Computed values

compound & space group & system & method & remark & result \\
\hline
TlAg$_{2}$AsS$_{4}$ & #23 & (001) face, 12.1 Å film & DFT-r2SCAN & - & average nearest-neighbor distance 2.401 Å; slab thickness between the outermost nuclei 10.65 Å; minimum distance between any two atoms 2.172 Å \\
Zn$_{4}$MgSe$_{5}$ & #82 & (100) face, 18.0 Å film & DFT-PBEsol & - & valence band maximum below the vacuum level 5.77 eV \\
Al$_{2}$PAs & #12 & Ge on the P site, 1 in 12 & DFT-HSE06 & - & electronic DOS in a window of about ±0.4 eV centered on the Fermi energy 0.172 states/eV per atom \\
Au$_{4}$VSc & #123 & neutral antisite Au on the Sc sublattice, 24-atom cell & DFT-r2SCAN & - & electronic DOS in a window of about ±0.4 eV centered on the Fermi energy 0.506 states/eV per atom; spin polarisation in the vicinity of the Fermi level 15.29 %; net spin magnetisation per cell 8.948 Bohr magnetons; largest atomic spin magnetic moment 2.237 Bohr magnetons \\
Tl$_{3}$SeF & #11 & (010) face, 4.2 Å film & DFT-PBEsol & - & surface formation energy 0.14 J/m^2 \\
Al$_{4}$ZnO$_{7}$ & #15 & neutral interstitial H, 48-atom cell & DFT-HSE06 & - & theoretical widest gap in the density of states around E$_{F}$ 5.540 eV; theoretical electronic gap between occupied and empty levels 0.000 eV \\
Pd$_{3}$Pt$_{4}$ & #71 & (010) face, 7.8 Å film & DFT (LDA) & doubtful: it includes the strain energy of another functional's geometry & surface formation energy 2.46 J/m^2 \\
CuInSn2 & P4/mmm & - & PET-OMat-S (machine-learned potential) & - & minimum optical phonon frequency ω$_{min}$ at the Γ point (imaginary modes negative) 35.19 1/cm \\
Ti$_{2}$TaC$_{2}$Si & #164 & neutral interstitial C, 48-atom cell, from the pure elements & DFT-PBEsol & - & formation energy E$_{f}$ 0.85 eV \\
GaRh$_{2}$CaSi & #129 & - & DFT-PBEsol & - & B$_{0}$ 135 GPa \\
Zr$_{4}$GeC$_{2}$S & #187 & (11$\bar{2}$0) face, 8.4 Å film & r2SCAN+D3(BJ) & doubtful: it includes the strain energy of another functional's geometry & surface formation energy 2.43 J/m^2 \\
Ni$_{2}$Co & #15 & (010) face, 11.0 Å film & DFT-HSE06 & - & work function Φ 4.03 eV \\